Crystal, Space group, System, Functional, Remark, Result
Ta2VN3, P-62m, -, PBEsol, -, unit cell dimension a 5.077 Å; unit-cell edge length c 2.861 Å; crystallographic density Dx 11.83 g cm⁻³; mean nearest-neighbour (NN) spacing 1.992 Å; minimum distance between any two atoms 1.918 Å
(11-20) BeGePAs surface, No. 160, d_slab = 9.5 Å, MACE-MPA-0 (machine-learned potential), -, specific surface energy 0.63 J m⁻²
(001) RuPd2NiGe2 surface, No. 115, d_slab = 13.0 Å, r²SCAN, -, "near-Fermi-level density of states (DOS, window half-width ≈ 0.2 eV) 0.878 states/eV per atom"
rock-salt SnSe, Fm-3m, "(001) surface, 12.0 Å film", r²SCAN, -, mean nearest-neighbour (NN) spacing 2.711 Å; z_max − z_min of the slab's atomic positions 9.149 Å; minimum distance between any two atoms 2.710 Å
(11-20) Al2GaP2As surface, No. 156, d_slab = 3.9 Å, PBE+D3(BJ), -, electron affinity χ 3.85 eV
ordered Sn0.5Si0.5O2, No. 65, "V(O)⁰ center (4-fold site), 24-atom simulation cell, with respect to the elemental phases", PBE, -, E_f 2.92 eV
ordered In0.5Ga0.5AlO3, No. 146, "Cd(Ga) center, 1 out of 4", r²SCAN, -, total magnetic moment per cell 1 μ_B; maximum atom-resolved spin moment 0.116 μ_B
(110) δ′-dititanium nitride surface, -, d_slab = 5.8 Å, PBEsol, -, "near-Fermi-level density of states (DOS, window half-width ≈ 0.2 eV) 0.996 states/eV per atom"
ordered Sn0.2Si0.8C, No. 156, "Sc(Sn) center, 1 out of 4", LDA, -, computed widest band gap in the vicinity of the Fermi level 1.167 eV; computed ε(lowest unoccupied) − ε(highest occupied) 0.000 eV
(110) HfTaB2 surface, No. 123, d_slab = 4.7 Å, r2SCAN+rVV10, -, "near-Fermi-level density of states (DOS, window half-width ≈ 0.2 eV) 0.498 states/eV per atom"
(110) beta-lutetium pyrosilicate surface, -, d_slab = 10.6 Å, PBEsol, -, specific surface energy 1.06 J m⁻²
(110) W2MoSi6 surface, No. 69, d_slab = 3.9 Å, PBE, -, "near-Fermi-level density of states (DOS, window half-width ≈ 0.2 eV) 0.578 states/eV per atom"
Rb2Pd3Se4, No. 70, -, PET-OMat-S (machine-learned potential), -, V/N 28.7 Å³ per atom
zinc-blende InSb, F-43m, "Ga substituting for In, 1 in 16", PBE, doubtful, ΔE_sub 0.00 eV
Mg4PdZn, C2/m, "(100) surface, 15.1 Å film", PBE, -, "near-Fermi-level density of states (DOS, window half-width ≈ 0.2 eV) 0.314 states/eV per atom"
ordered CaHf0.5Zr0.5Te3, No. 14, -, PBEsol, -, crystallographic density Dx 6.233 g cm⁻³; mean nearest-neighbour (NN) spacing 2.905 Å; unit cell dimension a 7.156 Å; unit-cell parameter b 7.809 Å; unit-cell edge length c 12.82 Å; angle β between the conventional lattice vectors a and c 123.9 °